r2SCAN+U predicts that orthorhombic Mn3V2O8 (Cmce, no. 64) has a number of electrons in occupied 3d states per Mn atom of 5.1, a manganese 3d band centre (filled states only, valence band top at zero) of -2.74 eV, a number of electrons in occupied 3d states per V atom of 2.9, a vanadium 3d band centre (filled states only, valence band top at zero) of -4.59 eV, a number of electrons in occupied 2p states per O atom of 5.0 and an oxygen 2p band centre (filled states only, valence band top at zero) of -3.95 eV.
r²SCAN gives cubic YZr7 (Fm-3m, no. 225) a number of electrons in occupied 4d states per Y atom of 2.3, a mean energy of the filled yttrium 4d states measured from the Fermi level of -1.49 eV, a number of electrons in occupied 4d states per Zr atom of 3.1 and a mean energy of the filled zirconium 4d states measured from the Fermi level of -1.31 eV.
r2SCAN+U gives Tl3NpI8 (C222) a number of electrons in occupied 5p states per I atom of 5.2 and a mean energy of the filled iodine 5p states measured from the Fermi level of -1.69 eV.
r²SCAN gives tetragonal LaY2Pd2 (P4/mbm, no. 127) a number of electrons in occupied 4d states per Pd atom of 9.3 and a mean energy of the filled palladium 4d states measured from the Fermi level of -3.48 eV.